freestanding (101)-oriented HfO2 thin film 8 cation layers thick, cut from the ferroelectric orthorhombic Pca2_1 phase, P ∥ c, 4 H2O(ads) per face and 1 H⁺ transferred (+ face → − face) per 36 Å² cell by LDA on r²SCAN+rVV10 geometries (remark: not checked against measurements) → surface energy (mean of both faces, relative to the crystal and free H2O at 0 K) -0.99 J/m2, energy relative to the bulk monoclinic (P21/c) phase and free H2O at 0 K -234.1 meV per cation, energy of the crystal that it was cut from relative to the bulk monoclinic (P21/c) phase 48.6 meV per cation, energy change from the bare film (per cell, taking up H2O, negative if favorable) -14.546 eV
freestanding (100)-oriented ZrO2 thin film 6 cation layers thick, cut from the ferroelectric orthorhombic Pca2_1 phase, clean slab at +1.5% equibiaxial strain, polar axis along [001] by LDA on r²SCAN+rVV10 geometries (remark: not checked against measurements; it may have no barrier to the lower form; only metastable) → surface energy (mean of both faces, relative to the equally strained crystal) 1.72 J/m2, energy relative to the bulk monoclinic (P21/c) phase without strain 558.3 meV per cation, magnitude of the difference between its faces' vacuum levels 0.00 eV
slab model of the monoclinic Hf0.5Zr0.5O2 (-111) surface (P21/c, free-standing, 5 cation layers), interleaved Hf and Zr planes, top and bottom surfaces each with 2 H2O adsorbed per 44 Å² cell by one-shot HSE06 on r²SCAN+rVV10 orbitals and geometries (remark: the same calculation in r2SCAN+rVV10 missed its lab check) → surface energy (mean of both faces, relative to the crystal and free H2O at 0 K) 0.22 J/m2, energy change from the bare film (per H2O taken up, negative if favorable) -1.181 eV